Calculated properties

bare Ru(0001), surface Ru atom (bonded to 9 Ru, and to Cl of the adsorbate; level with the adsorbate-free surface's top heavy atom) beside intact adsorbed HCl, coverage 0.99 per nm² by r²SCAN+rVV10 (remark: at best metastable, as a reacted form is lower) => minimum Ru–Ru bond length 2.60 Å, largest bond length d(Ru–Ru) 2.73 Å, Ru–Cl bond length to the adsorbate 2.57 Å